DFT results

- InAlP2 in the P-4m2 structure with 6.25% substitution of Al by Cd (6.8×10²⁰ cm⁻³), ordered alloy, periodic dopants (q = 0, site sym. -42m), undoped r2SCAN cell: r²SCAN (remark: not checked against measurements) mean Cd nearest-neighbour bond length 2.542 Å, Cd displacement from the substitutional site 0.00 Å, mean nearest-neighbour distance at the substitution site in the pristine host 2.389 Å